First-principles data

crystal; space group; functional; mean linear thermal expansion coefficient at 300 K from r2SCAN [ppm/K]; Grüneisen γ (300 K, r²SCAN); r2SCAN thermal pressure coefficient at 300 K [MPa/K]
NaCaYCdF8; No. 119; r²SCAN, quasi-harmonic to first order; 20.4; 1.85; 5.10